Calculated properties

crystal; symmetry; system; method; remark; result
bixbyite In2O3; -; In-site Ag (Ag(In)), charge +1, spin 1/2, on the In site with 6 O at a mean 2.18 Å, about Ci symmetry, nucleus: In with 6 O at 2.12 to 2.26 Å, 3.34 Å from the atom with the most spin, mean of 2 alike; r2SCAN on HSE06 geometries; -; "C_Q(¹¹⁵In) 138 MHz; N↑ − N↓ in the atom's Voronoi cell 0.000 electrons"
monoclinic HfO2; -; Si–Nb defect pair (Si(Hf)–Nb(Hf)), charge -1, spin 1, about C1 symmetry, nucleus: O with 1 Si at 1.86 Å, 2 Hf at 2.23 to 2.36 Å and 1 Nb at 2.24 Å, 2.24 Å from the atom with the most spin; DD-PBE0 on HSE06 geometries; -; "¹⁷O isotropic hyperfine coupling constant -1.37 MHz; A_dip(¹⁷O) (A∥ = A_iso + 2A_dip) 1.39 MHz; ¹⁷O quadrupole coupling constant -4.06 MHz; N↑ − N↓ in the atom's Voronoi cell 0.048 electrons"
reaction iPr-dad* → CH3CH(CH3)NCHCHNC(CH3)CH3* + H* on Ni/Si-terminated NiSi(010) (axes b < a < c); -; iPr-dad: 1,4-diisopropyl-1,4-diazabutadiene; optB88-vdW//rev-vdW-DF2; the same calculation in rev-vdW-DF2 missed its lab check; "intrinsic activation energy of the surface step, from the adsorbed reactant 0.89 eV; TS energy vs. gas-phase reactant -2.43 eV"
amorphous SiO2 with a surface OH density of 4.1 nm⁻²; -; band of the Si-O stretch of OH bonded to Si (one mode per cell) at the reacting site after the step O-H* + SiMe3Cl → O-SiMe2Cl* + CH4, 1.5 nm² cell; rev-vdW-DF2; "one small patch, and a learned potential made the glass; the product may have lower forms"; avg. bond length (stretching bonds) 1.644 Å
gas-phase reaction Ru(EtCp)(dmpd) + SiH(NH2)3 → RuH(EtCp) + Si(NH2)3(CH(C(CH2)(CH3))2); -; "second reactant: a molecular model of a hydride on nitride; surface modeled: silicon nitride; dmpd: 2,4-dimethylpentadienyl"; ωB97X-D3(BJ); -; "entropy of reaction at 298 K and 1 bar 50.9 J/(mol K); vibrational zero-point term in Δ_rH -10.6 kJ/mol"
IrSi; Pnma; Br migration by the interstitial mechanism, at rest Br takes a site of Si and pushes that atom out, at the highest saddle for diffusion within the (001) plane, Br next to 3 Ir and 3 Si, host Si displaced off the lattice sites; r²SCAN; rough, from a coarse k-mesh; V_rel 28.5 Å3
amorphous In-Ga oxide (In:Ga = 1:5); -; "In atom (bonded to 6 O; 3.46 Å from the defect) at an O vacancy holding one H (charge +1; as H on metal; the missing O was bonded to 3 Ga; nearest metals Ga at 2.0 Å, Ga at 2.1 Å, Ga at 2.2 Å, In at 3.5 Å and In at 3.7 Å)"; LAK on r2SCAN geometries; "such values missed their lab check, which had only other elements; a learned potential made the glass"; quadrupole coupling constant C_Q of ¹¹⁵In 173 MHz
amorphous InZnO_x (In/Zn = 2/1); -; "O atom (bonded to 3 In and 1 Zn; 2.80 Å from the defect) at an O vacancy (charge +2; the missing O was bonded to 3 In; nearest metals In at 2.0 Å, In at 2.5 Å, In at 3.4 Å, In at 3.5 Å and In at 3.7 Å)"; r²SCAN; "not checked against measurements; a learned potential made the glass; without the cell's charged background, about 0.2 eV higher per unit of positive charge; with the core hole its sign may differ"; "initial-state O 1s core-level binding energy shift relative to the O average in the defect-free film 0.01 eV; initial-state contribution to the O 1s binding energy shift, referenced to the same atom with no defect present 0.12 eV"
zinc blende InP; -; antisite In on the P sublattice (In(P)), charge -1, spin 1/2, about Cs symmetry, nucleus: In with 4 In at 2.63 to 2.79 Å, part of the defect and with the most spin; PBEsol on HSE06 geometries; the isotropic part lacks core polarization; "¹¹⁵In isotropic hyperfine constant -40.7 MHz; axial component of the ¹¹⁵In hyperfine tensor, (A∥ − a_iso)/2 122 MHz"
low-density amorphous structure of InGaZnO4 at 5.53 grams per cubic centimetre; -; "In atom (neighbours O at 2.12, 2.15 and 2.17 Å; H at 1.78 Å; nearest metal Ga at 3.34 Å; 1.78 Å from the defect) at an O vacancy with one H 2.6 Å away (charge 0; as H on metal; the missing O was bonded to 4 In; the metals nearest to the vacant site are In at 2.1 Å, In at 2.2 Å, In at 2.6 Å, In at 2.7 Å and Ga at 3.6 Å)"; HSE06 on r2SCAN geometries; "not checked against measurements; a learned potential made the glass; this method's Ga and In couplings were 30 to 70% too small in two measured radicals; the isotropic part lacks core polarization; this form is never the stable one in HSE06"; "a_iso(¹¹⁵In) 642 MHz; principal value of A(¹¹⁵In) with the smallest magnitude 573 MHz; intermediate-magnitude principal value of the ¹¹⁵In hyperfine tensor 574 MHz; principal ¹¹⁵In hyperfine coupling constant of greatest magnitude 779 MHz"
C on Se's site beside a vacancy of Se across the layer in free-standing monolayer 2H-MoSe2; -; -; r2SCAN+rVV10; "a lower bound, as the guest's own compounds aren't counted; not checked against measurements"; "E_f(q=0) under Mo-rich conditions with graphite as the C reference 2.78 eV; E_f(q=0) under Se-rich conditions with graphite as the C reference 4.82 eV"
hafnon (HfO4Si); -; P–F defect pair (P(Si)–F(O)), in its lowest form at each charge; HSE; not checked against measurements; "(0/4-) thermodynamic transition level above the valence band edge 6.25 eV; ∂(ε(0/-4) − E_VBM)/∂P 24 meV/GPa; pressure coefficient of the (0/-4) transition level relative to the conduction band, as depth below the CBM 0 meV/GPa"
wurtzite AlN (0001) slab model (space group P63mc, 7 cation layers, no substrate); -; 2×2 cell, with 3 × (OH⁻ added on the positive face and H⁺ added on the negative face), doped with 1 La for Al per 33 Å² cell, dopants in the middle layers; PBEsol on r2SCAN+rVV10 geometries; not checked against measurements; solution energy (taking up rock-salt LaN and giving off wurtzite AlN) 3.399 eV per La
hexagonal La2O3; P-3m1; interstitial O next to interstitial O, charge -1, spin 1/2, about C1 symmetry, nucleus: La with 7 O at 2.34 to 2.75 Å, 4.83 Å from the atom with the most spin; PBEsol on HSE06 geometries; "this charge is never the stable one; the isotropic part lacks core polarization"; "A_iso(¹³⁹La) 36.7 MHz; ¹³⁹La dipolar hyperfine term A_dip (A∥ = A_iso + 2A_dip) 10.7 MHz"
complex of ReHF5 with AlH2F formed when ReF6 and AlH3 exchange ligands in the gas phase; -; doublet; ωB97X-D3(BJ); -; "molar entropy at 298 K and 1 bar referenced to the isolated reactants -143.8 J/(mol K); fluorine–aluminum interatomic distance for the additional bond joining the reactants 1.83 Å; order of the additional fluorine-aluminum bond between the two reacting species from Mayer analysis 0.57; Hirshfeld charge of the first reactant fragment -0.17 e; net spin population on the first reactant fragment 1.01"
rutile O2Ti; P42/mnm; Ti-site Mo (Mo(Ti)), charge +1, spin 1/2, about Cs symmetry, nucleus: Ti with 6 O at 1.91 to 2.02 Å, 2.99 Å from the atom with the most spin, mean of 2 alike; HSE; "not checked against measurements; its structure isn't quite that of the measured centre"; "e²qQ/h of ⁴⁷Ti -18.9 MHz; quadrupole asymmetry parameter 0.62"
α-Al2O3; -; H–Si defect pair (H(i)–Si(Al)), net spin 1 μB at charge -1 and 0 μB at charge -2, in a metastable form at charge -1; DD-r2SCAN + one-dimensional multiphonon theory with HSE06 coupling; "it has rearranged away from the named sites; such values missed their lab check badly, and real capture can be far faster"; electron-capture cross section of the -1 charge state at 300 K, direct multiphonon process 1.1e-15 cm²
gaseous NEtMe2; -; name: ethyldimethylamine; binary-encounter-Bethe (BEB) theory on G0W0 levels//ωB97X-D3(BJ); not checked against measurements; position of the maximum in the electron ionisation cross-section 74 eV
amorphous In-Ga-Zn oxide (In:Ga:Zn = 1:4:1); -; "Ga atom (bonded to 6 O; 3.82 Å from the defect) at an O vacancy holding two H (charge +2; as one H on metal and a hydroxyl; the missing O was bonded to 1 In, 1 Ga and 1 Zn; nearest metals Ga at 2.0 Å, In at 2.2 Å, Zn at 2.2 Å, Ga at 3.2 Å and Ga at 3.8 Å)"; r²SCAN; "such values missed their lab check; a learned potential made the glass"; "C_Q(⁷¹Ga) -18.7 MHz; η (EFG) 0.60"
N diffusion along the (21-31) twin boundary in hcp Ru; -; -; GGA-PBEsol; the same calculation in r2SCAN missed its lab check; "interstitial N migration energy along [-12-1-3] 0.50 eV; migration barrier of the interstitial N (in the plane, perpendicular to [-12-1-3]) 1.37 eV"
amorphous GaZnO_x (Ga/Zn = 2/1); -; "Ga atom (bonded to 4 O; 2.52 Å from the defect) at an O vacancy (charge 0; the missing O was bonded to 2 Ga and 1 Zn; nearest metals Ga at 1.6 Å, Zn at 1.8 Å, Ga at 2.3 Å, Ga at 2.5 Å and Zn at 3.4 Å)"; r²SCAN; "not checked against measurements; a learned potential made the glass; with the core hole its sign may differ"; "initial-state Ga 1s core-level binding energy shift relative to the Ga average in the defect-free film 0.29 eV; initial-state contribution to the Ga 1s binding energy shift, referenced to the same atom with no defect present 0.33 eV"
monoclinic ZrO2; P21/c; Os on Zr's site, charge +2, spin 1, about C1 symmetry, nucleus: Os with 7 O at 1.88 to 2.10 Å, part of the defect and with the most spin; HSE; -; "N↑ − N↓ in the atom's Voronoi cell 1.353 electrons; atomic s spin population ρ_s (PAW sphere) 0.070 electrons; net p-electron spin within the atom's projector augmented-wave sphere 0.014 electrons; d-orbital spin population in the atom's PAW sphere 1.350 electrons; f-electron spin density integrated over the atomic PAW sphere -0.012 electrons"
Ge on Ga's site near the interface of Si3N4 on the polar faces of GaN; -; 3.2 Å into the GaN from interface 1, the Ga face, (0001), of GaN against Si3N4; TASK; "one site in one model; shallow levels aren't counted"; "lowest-energy charge state with the Fermi level at the GaN valence band edge 1 e; q (E_F at GaN CBM) -1 e"
an O vacancy near the interface of SiO2 on the polar faces of Al0.25Ga0.75N; -; 1.0 Å into the amorphous SiO2 from interface 1, the metal face, (0001), of Al0.25Ga0.75N against SiO2, at a site bonded to 1 Al + 1 Si; HSE; "one site in one model; includes a wider rearrangement of the stack; this method missed its lab check"; "E_t − E_v (+2/0), Al0.25Ga0.75N 2.25 eV; thermodynamic transition level (+2/0), energy below the conduction band edge of Al0.25Ga0.75N 1.47 eV; thermodynamic charge-state transition energy (+2/0) measured from the valence band top of amorphous SiO2 3.24 eV; conduction band minimum of amorphous SiO2 minus the (+2/0) charge transition level 4.23 eV"
amorphous In-Ga-Zn oxide (In:Ga:Zn = 3:1:1); -; "Zn atom (bonded to 4 O; 3.81 Å from the defect) at an O vacancy (charge 0; the missing O was bonded to 4 In; nearest metals In at 1.8 Å, In at 1.9 Å, In at 2.3 Å, In at 2.8 Å and Zn at 3.8 Å)"; LAK on r2SCAN geometries; "such values missed their lab check; a learned potential made the glass; the structure isn't a minimum in HSE06; includes a lasting rearrangement of the glass"; electric quadrupole interaction constant C_Q(⁶⁷Zn) 11.7 MHz
5-atom Mo cluster on β-Si3N4(10-10) with 4.5 NH2 and 4.5 NH per nm²; -; unreacted with the surface; r2SCAN+rVV10; "this method missed its lab check; the flat form isn't level"; energy of the heaped or upright form relative to the flat-lying form -1.81 eV
cubic diamond (C); -; vacant C lattice site, charge +2; r2SCAN + T-matrix; "not checked against measurements; a lower structure may have been missed; this charge state may not be the stable one"; frequency of the lowest phonon-scattering resonance, sharp or broad, determined from scattering phase shifts 19 THz
HfO4Zr; Pc; Sc–Al defect pair (Sc(Hf)–Al(Zr)), polar orthorhombic phase, Hf and Zr in alternate (001) planes, charge -1, spin 1/2, about C1 symmetry, nucleus: Sc with 7 O at 2.04 to 2.41 Å, part of the defect, 2.41 Å from the atom with the most spin; PBEsol on HSE06 geometries; "not checked against measurements; this charge is never the stable one"; e²qQ/h of ⁴⁵Sc -25.8 MHz
(V_O + Cl) near the interface of amorphous Al2O3 with overlying orthorhombic Hf0.5Zr0.5O2(100); -; 0.7 Å into the amorphous Al2O3 from interface 1; r²SCAN; "one site in one model; shallow levels aren't counted"; stable charge across the gap of orthorhombic Hf0.5Zr0.5O2 1 e
Si2N2O; Cmc21; B on Si's site next to N on O's site, charge -1, spin 1/2, about C1 symmetry, nucleus: N with 1 B at 1.60 Å and 2 Si at 1.70 to 1.71 Å, 2.43 Å from the atom with the most spin; HSE; -; "a_iso(¹⁴N) 15.7 MHz; ¹⁴N dipolar HFCC A_dip (A∥ = A_iso + 2A_dip) 3.22 MHz; ¹⁴N NQCC -2.22 MHz; quadrupole asymmetry parameter 0.23; N↑ − N↓ in the atom's Voronoi cell 0.059 electrons; atomic s spin population ρ_s (PAW sphere) 0.006 electrons"
cubic Al3InP4; P-43m; Al-site W (W(Al)), an ordered alloy; r²SCAN; this charge state isn't settled; "W–P nearest-neighbour bond length for charge 0 2.41 Å; W displacement from the ideal lattice site, charge state 0 0.01 Å; W–P nearest-neighbour bond length for charge -1 2.36 Å; W displacement from the ideal lattice site, charge state -1 0.01 Å"
amorphous InGaO_x (In/Ga = 2/1); -; "H atom (of a hydroxyl; nearest O at 0.987 and 1.86 Å; its O has Ga at 1.90 Å (which has 5 O), In at 2.08 Å (5 O)) at interstitial H (charge +1; as a hydroxyl; nearest metals Ga at 2.5 Å, In at 2.7 Å, In at 2.8 Å, Ga at 3.1 Å and In at 3.1 Å)"; LAK on r2SCAN geometries; "such values missed their lab check, which had only other elements; a learned potential made the glass; includes a lasting rearrangement of the glass"; "NQCC C_Q for ²H 0.227 MHz; η (EFG) 0.09"